| crystal | space group | case | measured | method | remark | computed E$_{gap}$ [eV] |
|---|---|---|---|---|---|---|
| Sc2FePt | - | (110) film, about 11 Å thick, with Ru for the outermost Fe | - | r²SCAN | - | 0.00 |
| Sc4AgCu | P4/mmm | (110) surface, 6.9 Å film | - | GGA-PBEsol | - | 0.00 |
| (001) GaAl$_{2}$PAs$_{2}$ surface | Immm, #71 | 11.3 Å slab | - | optB88-vdW | - | 0.00 |
| NbWMo | C2/m | (110) surface, 7.8 Å film | - | r²SCAN | - | 0.00 |
| (11$\bar{2}$0) Nb$_{4}$InC$_{2}$Se surface | P$\bar{6}$m2, #187 | 6.5 Å slab | - | HSEsol | - | 0.00 |
| (10$\bar{1}$0) Sr$_{2}$Ag$_{3}$In$_{6}$ surface | P$\bar{6}$2m, #189 | 14.6 Å slab | - | GGA-PBEsol | - | 0.00 |
| (11$\bar{2}$0) Ru$_{5}$RhPt$_{2}$ surface | P3m1, #156 | 5.4 Å slab | - | HSE | - | 0.00 |
| (100) EuPdGe$_{3}$ surface | I4mm, #107 | 4.4 Å slab | - | HSE | - | 0.00 |
| BaSiGe | P2/c, #13 | - | - | HSE | - | 0.00 |
| tellurium disulfide (TeS$_{2}$) | C2, #5 | - | - | rVV10 | - | 0.98 |
| titanium disulphide (TiS$_{2}$) | C2/m, #12 | - | TiS2 (C6 (CdI2 type), P-3m1): optical gap 0.7 eV (298 K, near-stoichiometric, slightly Ti-rich) | HSE06+D3(BJ) | - | 0.55 |
| (010) BaIr$_{2}$Sn$_{2}$ surface | Fddd, #70 | 5.8 Å slab | - | HSE | - | 0.00 |
| Cu2HgSiS4 | I-42m | (100) surface, 13.5 Å film | - | HSEsol+SOC | doubtful: the gap is so narrow that the bands may be crossed or inverted | 0.12 |
| CdHgS2 | Cmmm | - | - | r²SCAN | - | 0.73 |
| CoPt$_{2}$Al$_{4}$ | R$\bar{3}$m, #166 | - | - | LDA | - | 0.00 |
| Fe$_{2}$CoPt$_{3}$ | - | film with its surfaces parallel to the (010) planes, t$_{film}$ ≈ 11 Å, surface ∥ parent {110}_tet, Ru replacing the outermost Fe | - | HSE | - | 0.00 |
| (010) Ti$_{2}$WCo$_{3}$Ge$_{3}$ surface | Amm2, #38 | 15.7 Å slab | - | HSEsol | - | 0.00 |
| CaZrO3 | R3c | (11-20) surface, 11.3 Å film | - | HSEsol | - | 5.24 |
| WCr | - | film with its surfaces parallel to the (001) planes, thickness ≈ 13 Å, indexed as {110} in the underlying cubic cell, Ti substituted for the outermost Cr | - | HSE | - | 0.00 |
| magnesium orthovanadate (Mg$_{3}$V$_{2}$O$_{8}$) | R$\bar{3}$m, #166 | (0001) surface, 13.7 Å slab | bulk Mg3V2O8 (Cmce): optical gap 3.85 eV (fundamental absorption boundary, optical absorption) | MS2 | - | 1.66 |
| Ba$_{3}$Zn$_{2}$NiO$_{6}$ | C2, #5 | - | - | LDA+U | - | 1.57 |
| RhPCl$_{2}$ | P3m1, #156 | two-dimensional structure, 3-layer | - | HSE06+D3 | - | 1.66 |
| Mg5S4Se | I4/mmm | (100) surface, 5.6 Å film | - | SG4 | doubtful: the gap is so narrow that the bands may be crossed or inverted | 0.04 |
| (001) Rh$_{4}$InSn$_{6}$ surface | I$\bar{4}$2m, #121 | 4.8 Å slab | - | r²SCAN | - | 0.00 |
| (110) Al$_{2}$NP surface | Pmc2$_{1}$, #26 | 9.0 Å slab | - | GGA-PBEsol | - | 1.80 |
| Sc3HfPd4 | R-3m | - | - | HISS | - | 0.00 |
| (110) MgZr$_{2}$Mo surface | P4/mmm, #123 | 9.6 Å slab | - | HSE12s | - | 0.00 |
| (10$\bar{1}$1) MnFe$_{6}$Ge$_{6}$ surface | P6/mmm, #191 | 11.3 Å slab | - | LDA | - | 0.00 |
| (001) CdHfF$_{6}$ surface | Fm$\bar{3}$m, #225 | 12.6 Å slab | - | HISS+SOC | - | 8.45 |
| Sr5Ca3Ni2S12 | R32 | - | - | B1WC | - | 1.23 |
| (010) RuCo$_{2}$Ni$_{2}$Al$_{5}$ surface | Amm2, #38 | 4.0 Å slab | - | r²SCAN | - | 0.00 |
| NiAgCu$_{3}$ | Cm, #8 | - | - | HISS | - | 0.00 |